Computed values

Compound  Symmetry  Case  Functional  NQCC of ¹¹⁵In [MHz]  Local spin population from Voronoi analysis [electrons]
bixbyite In2O3  Ia-3  Hf on In's site next to Mg on In's site, charge +1, spin 1/2, on the In site with 6 O at a mean 2.18 Å and the In site with 6 O at a mean 2.19 Å, about C1 symmetry, nucleus: In with 6 O at 2.12 to 2.32 Å, 4.82 Å from the atom with the most spin  PBEsol on HSE06 geometries  -90.8  0.002